DFT results

HSE06@PBE gives the (110) zincblende aluminum monophosphide surface [F-43m, #216] (film thickness 11.7 Å) a calculated minimum direct energy gap of 2.494 eV. As measured, bulk AlP (zincblende, F-43m) has a smallest direct gap of 3.63 eV (at zone centre, extrapolated to 0 K). PBE0@PBE predicts that the (0001) surface of alpha-Ga2O3 [R-3c] (9.0 Å film) has a calculated E_g of 5.42 eV. Experiment gives bulk Ga2O3 (α, corundum, R-3c) a band gap of 5.1 eV. DFT-PBE predicts that Mg3AsBi [Pm, #6] has a volume of 27.9 Å3/atom. optB88-vdW gives a nanosheet of ZrSnSe4 [P2/m, #10] (1L) an E_vac − E_F of 6.04 eV. DFT-r2SCAN gives a neutral N interstitial in Li2Sb2Se3S [P1] (32-atom cell) a calculated energy gap between occupied and unoccupied states of 0.000 eV. PET-MAD-S 1.6 (machine-learned potential) predicts that ordered Mg0.25Cd0.75S0.5Se0.5 [Cm, #8] has a shear modulus (VRH average) of 16.12 GPa and an E_Hill of 43.98 GPa. PBE+D3(BJ) gives Sn3S2Se4 [P3m1, #156] a lattice constant a of 3.783 Å and a unit-cell edge length c of 17.82 Å. optB88-vdW predicts that Cd3F2Br3Cl [Fmm2, #42] (remark: doubtful) has a harmonic average of the effective mass of holes over crystal directions of 2.259 m₀.